With r2SCAN, we obtain for ZnTe (zinc telluride) in F-43m (shear strain of +3.38% between the [110] and [001] directions) an average electron effective mass of 0.11 m_e. Experiment gives unstrained ZnTe (F-43m) an electron mass of 0.12 m_e (weighted average over directions).
With rVV10, we obtain for C5FeO5 in C2/c a computed band gap Eg of 3.4 eV.
With EAM (force field), we obtain for AgCu7 intermetallic in Fm-3m a VRH shear modulus G of 20.90 GPa, a VRH-averaged elastic modulus E of 59.07 GPa, an elastic modulus C11 of 121.5 GPa, an elastic modulus C12 of 108.6 GPa, an elastic modulus C44 of 43.50 GPa and a Poisson's ratio νH in the Hill approximation of 0.413.
Calculations on La2NOCl in P3m1 with SG4 yield a volume per atom of 20 Å³ per atom.
Calculations on Sn4Te3Se in Pm-3m with MACE-MPA-0 (machine-learned potential) yield a volume per atom of 32 Å³ per atom.
With r2SCAN, we obtain for TlRuCrO6 (thallium ruthenium chromium oxide) in P312 a density of 7.145 g/cc, an avg. NN distance rNN of 1.960 Å, an a-axis lattice constant of 5.086 Å, a c-axis lattice parameter of 4.704 Å and a Ru-site bond length averaged over the 6 nearest neighbours of 1.933 Å.
With vdW-DF-cx, we obtain for C16H14IN3Se2 in P1 (remark: doubtful) an orientationally averaged effective hole mass (harmonic average) of 4.118 m_e.
Calculations on BiLa4Mg4As3O2 in Amm2 (constrained to the Mg4La4BiSb3O2 lattice) with r2SCAN yield a Debye temperature derived from elastic moduli of 295.2 K.
Calculations on Rh3Te2 (rhodium telluride) in R32 with HSE06 (remark: doubtful: it includes the strain energy of another functional's geometry) yield a formation energy per atom of -0.4 eV/atom.
With MS0, we obtain for W6PtRh intermetallic in P4/mmm (-2% [001] uniaxial strain) a computed band gap Eg of 0.0 eV.
With HSE06, we obtain for NbZrCAs in P-3m1 (P-3m1 ordering, 15% unlike pairs) a computed band gap Eg of 0.0 eV.
With Stillinger-Weber (force field), we obtain for Hg4Cd2Se3Te3 in P3m1 (remark: without LO-TO splitting) a highest Γ-point phonon frequency of 240 cm^-1.
Calculations on Cs2MnFeC6N6 in Fm-3m with PBEsol yield an electronic density of states near the Fermi level (within about 0.4 eV) of 0.265 states/eV per atom, a spin polarisation near the Fermi level of -91.09 %, a VRH shear modulus G of 32.63 GPa, a VRH-averaged elastic modulus E of 87.39 GPa, an elastic modulus C11 of 240.7 GPa and an elastic modulus C12 of 15.35 GPa.
Calculations on SnS in Cmcm (on the lattice of ZnS) with r2SCAN+rVV10 yield an avg. NN distance rNN of 2.595 Å and a Sn-site bond length averaged over the 5 nearest neighbours of 2.638 Å.
Calculations on C7Cl5N in Pc with HSE06+D3 yield a computed band gap Eg of 4.0 eV.
With PBEsol, we obtain for Mn2Mo3Pt2Ni3 in P4/mmm (+2% biaxial strain in the (110) plane) an a-axis lattice constant of 2.675 Å, a c-axis lattice parameter of 18.81 Å, a density of 11.91 g/cc, an avg. NN distance rNN of 2.586 Å, a shortest bond length from Mo to its first coordination sphere of 2.605 Å and a longest Mo bond length in the first coordination shell of 2.809 Å.
Calculations on InScPt2Ga2 intermetallic in P-3m1 (7.5 GPa) with HSE06 yield an electronic density of states near the Fermi level (within about 0.2 eV) of 0.311 states/eV per atom.
Calculations on Ca2Pd6Ga intermetallic in C2/m with HISS yield an electronic density of states near the Fermi level (within about 0.2 eV) of 0.227 states/eV per atom.
With HSE12, we obtain for Cu2Ga2Sn intermetallic in P-3m1 an electronic density of states near the Fermi level (within about 0.2 eV) of 0.251 states/eV per atom.
Calculations on BaPd2Te4 in P21/m with MACE-MPA-0 (machine-learned potential) yield a lowest optical-branch frequency at the BZ center (negative for an imaginary mode) of 27.12 cm^-1.
With r2SCAN-L, we obtain for RuPt intermetallic in P4/mmm (shear strain of +3.38% between the [001] and [100] directions) a computed band gap Eg of 0.0 eV.
Calculations on Zn2NiIr2OsTa2 in C222 with r2SCAN yield a longest Zn bond length in the first coordination shell of 2.975 Å.
Calculations on Fe2As2N3Br3 in P1 with TPSSh yield a computed Eg (direct) of 1.165 eV and a highest spin magnetic moment among all atomic sites of 3.501 μ_B.
Calculations on MgPb3Sn2Se6 (magnesium lead tin selenide) in P3m1 (+1% [11-20] uniaxial strain) with HSE06 yield a computed band gap Eg of 0.3 eV.